Calculated properties

At the harmonic transition-state theory on rev-vdW-DF2 level, the reaction Hf(N(CH3)2)* + H* → Hf* + HN(CH3)2* on Si-terminated HfSi(210) (axes b < c < a) (remark: this method missed its lab check on barriers; a lower minimum lies just before the saddle; only an estimate, as no saddle converged) shows a log10 of the forward rate constant in s⁻¹ (200 °C, per site at unit coverages) of -2.5, a log10 of the forward rate constant in s⁻¹ (300 °C, per site at unit coverages) of 0.2 and a log10 of the forward rate constant in s⁻¹ (400 °C, per site at unit coverages) of 2.1.
According to rev-vdW-DF2, adsorbed atomic I on Si-terminated NiSi2(111) (remark: this method missed its lab check on binding energies) has a harmonic free energy of adsorption at 10 Pa (200 °C) of -1.53 eV, a harmonic free energy of adsorption at 10 Pa (300 °C) of -1.32 eV and a harmonic free energy of adsorption at 10 Pa (400 °C) of -1.12 eV.
According to PBE0-D3(BJ), gaseous [SnH2]2 has a shortest Sn-H distance (centre to ligand) of 1.775 Å, a longest Sn-H distance (centre to ligand) of 1.950 Å, an intrinsic atomic orbital charge on the central Sn of 0.32 e, a Bader charge on the central Sn of 0.85 e and a distance between the two central atoms of 3.119 Å.
According to rev-vdW-DF2, Ti(NH3)Cl2 on N/Ti-terminated TiN(100) has a shortest bond from adsorbate Ti to surface N of 1.94 Å, a shortest bond from adsorbate Ti to surface Ti of 2.79 Å, a shortest bond from adsorbate Cl to surface Ti of 2.60 Å, a Ti-Cl bond length within the adsorbate of 2.35 Å, a Ti-N bond length within the adsorbate of 2.26 Å and a longest N-H bond length within the adsorbate of 1.03 Å.